DFT results

GaInAsP (space group Pmn21)
functional: PBEsol
V/N: 24 Å^3/atom

CrTi2Zr2N5 (space group Immm)
functional: PBEsol
net spin moment: 0.3 μB per atom

diantimony tritelluride (space group Pnma), ultrathin sheet, 1 ML
functional: PBE+D3(BJ)
cleavage energy E_cl: 0.5 J m⁻²

BaSrSbVO6 (space group Pm)
functional: revPBE
net spin moment: 0.1 μB per atom

orthorhombic dibarium silicate, La dopant on a Ba site (20-fold site), 1 in every 8 substituted
functional: PBEsol
M_tot per cell: 1 Bohr magnetons

InSc7N8 (space group C2/m), Hf dopant on a Sc site (site 4 of 4), 1 in every 21 substituted
functional: r²SCAN+D3(BJ)
remark: doubtful
ΔE_sub: -0.1 eV

AlGaInAs3 (space group Pm)
functional: PBE+D3
remark: doubtful: it includes the strain energy of another functional's geometry
mixing enthalpy with respect to Pm In2AlAs3 and Pm Ga2AlAs3: 7.981 meV/atom

GeSiO4 (space group P-421m), (100) surface, 8.6 Å film
functional: PBEsol
mean nearest-neighbor separation: 1.769 Å
film thickness t from the outermost nuclear positions: 8.381 Å
shortest interatomic distance: 1.704 Å